- PdSeO$_3$ (palladium selenite) (C2/m, no. 12), freestanding sheet, 2L: r²SCAN+rVV10 electron effective mass 1.06 m_e
- AsNbO$_4$ (P-1, no. 2), freestanding sheet, 2L: r²SCAN+D3(BJ)-ATM electron effective mass 4.16 m_e
- Zn$_2$CaRb$_2$Se$_3$S (Cm, no. 8): HSE06 hybrid DFT electron effective mass 0.25 m_e
- Bi$_5$SbSe$_3$Te$_6$ (Cm, no. 8): HSE12 electron effective mass 0.13 m_e
- Al$_3$Ga$_2$InSb$_6$ (R3, no. 146): mBJ electron effective mass 0.09 m_e
- ordered Cd$_{0.6}$Hg$_{0.4}$S (Imm2, no. 44): DFT (PBEsol) (remark: doubtful: the gap is so narrow that the bands may be inverted) electron effective mass 0.04 m_e
- ordered Mg$_{0.2}$Zn$_{0.8}$Se$_{0.2}$Te$_{0.3}$S$_{0.5}$ (Pm, no. 6): DFT (PBEsol) electron effective mass 0.14 m_e
- NbRbI$_2$Cl$_4$ (P-1, no. 2): TASK (remark: doubtful) electron effective mass 1.77 m_e
- CsSbF$_4$ (cesium tetrafluoroantimonate(III)) (C2, no. 5): mBEEF electron effective mass 1.34 m_e
- V2SeS3H2 (Pm): vdW-DF2 (remark: doubtful) electron effective mass 1.32 m_e
- 1T-SnSSe, freestanding sheet, 5L: rev-vdW-DF2 (remark: doubtful: the gap is so narrow that the bands may be inverted) electron effective mass 0.37 m_e
- MgSr$_2$S$_3$ (P-3m1, no. 164): TASK electron effective mass 0.44 m_e